First-principles data

Within PBEsol, Na2SbNbO6 (space group P4/mmm) is found to have a lowest Γ-point phonon frequency excluding acoustic modes (imaginary reported as negative) of -126.3 cm-1.
Within PBE, InAlAsSb (space group Pmm2) is found to have an E_form of -0.22 eV per atom.
ordered HgS0.5Se0.5 (space group P3m1) (+3% isotropic strain within the (0001) plane) was studied in PBEsol, where its (0001) out-of-plane strain equals -2.587 %.
LiMg2Mn3O8 (space group R3m) (-1.2% isotropic strain within the (0001) plane) was studied in PBEsol, where its (0001) out-of-plane strain equals 0.837 %.
Rb2KCrO3 (space group P21/c) was studied in r2SCAN, where its magnetization M equals 0.00 μ_B/atom.
CdHgSSe (space group R3m) (-0.5% uniaxial strain along [0001]) was studied in PBE, where its elastic strain energy equals 0.139 meV per atom and its uniaxial stress (tension positive) equals -0.291 GPa.
VWN2 (space group Imm2) (uniaxial [100] strain of -3%) was studied in PET-MAD-S 1.6 (machine-learned potential), where its elastic strain energy equals 12.86 meV per atom and its uniaxial stress (tension positive) equals -15.11 GPa.
ilmenite CoMnO3 ((0001) in-plane biaxial strain of +1.6%, no out-of-plane cell relaxation) was studied in PBEsol (remark: not the ground state), where its average nearest-neighbor distance equals 1.927 Å, its shortest Mn–neighbor distance in the first coordination shell equals 1.910 Å and its maximum first-shell Mn–neighbour separation r_max equals 1.939 Å.